{"formula": "Mo2WNbSe8", "sg": "Imm2", "case": "neutral missing Se atom (site 2 of 4), 24 atoms/cell", "xc": "r²SCAN+rVV10", "mean outward shift of the defect site's first shell of neighbours [Å]": -0.024}
{"formula": "MoLa3O6", "sg": "R-3", "xc": "r²SCAN+D3(BJ)", "remark": "not the ground state", "largest spin moment on one atom [μB]": 2.005}
{"formula": "Ag3Pd4", "sg": "I4/mmm", "xc": "PET-OMat-S (machine-learned potential)", "formation energy [eV/atom]": -0.05}
{"formula": "Sn2Cd2PSb3", "sg": "C2", "case": "Sn-site Pb, 1 out of 8", "xc": "GGA-PBEsol", "substitution energy [eV]": 0.54}
{"formula": "Rh5V", "case": "(010) thin film, ~11 Å thick", "xc": "r²SCAN", "work function [eV]": 4.65}
{"formula": "1T-HfTe2", "sg": "P-3m1", "case": "Hf-site Pb, 1 out of 9", "xc": "MACE-MPA-0 (machine-learned potential)", "remark": "doubtful: it includes the strain energy of another functional's geometry", "substitution energy [eV]": 2.55}
{"formula": "In5As4Sb", "sg": "Imm2", "xc": "GGA-PBEsol", "bulk modulus [GPa]": 52}
{"formula": "AlB2-type MgB2", "sg": "P6/mmm", "case": "(10-11) surface, 10.6 Å film", "xc": "r²SCAN", "density of states within about 0.2 eV of the Fermi level [states/eV per atom]": 0.226}
{"formula": "RhO2", "sg": "Pa-3", "case": "(001) surface, 14.4 Å film", "xc": "GGA-PBEsol", "calculated band gap [eV]": 0.00}
{"formula": "Sn2Si5C4Ge3", "sg": "P1", "case": "neutral missing Si atom (site 2 of 5), 28-atom simulation cell, with respect to the elemental phases", "xc": "PET-OMat-S (machine-learned potential)", "formation energy [eV]": 0.13}
{"formula": "BaNiF6", "sg": "R-3m", "case": "(11-20) surface, 11.0 Å film", "xc": "HSE", "calculated smallest direct gap [eV]": 3.866}
{"formula": "Cu3SiTe4", "sg": "I-42m", "case": "neutral missing Cu atom (site 2 of 2), 32 atoms/cell", "xc": "HSE", "density of states within about 0.4 eV of the Fermi level [states/eV per atom]": 0.452}
{"formula": "Ga3In2As4Sb", "sg": "I-4m2", "case": "(100)-oriented surface, thickness t = 8.4 Å", "xc": "PET-MAD-S 1.6+D3(BJ) (machine-learned potential)", "surface energy [J/m2]": 0.68}
{"formula": "Al6AuLa2Ge4", "sg": "R-3m", "case": "(10-11)-oriented surface, thickness t = 7.3 Å", "xc": "r²SCAN", "remark": "doubtful", "density of states within about 0.2 eV of the Fermi level [states/eV per atom]": 0.316}
{"formula": "HgMgSe2", "sg": "I-42d", "case": "(110)-oriented surface, thickness t = 10.6 Å", "xc": "HSE", "ionization energy [eV]": 6.33}
{"formula": "GaCuOS", "sg": "P21/c", "case": "(001)-oriented surface, thickness t = 14.7 Å", "xc": "r²SCAN+SOC", "electron affinity [eV]": 4.07}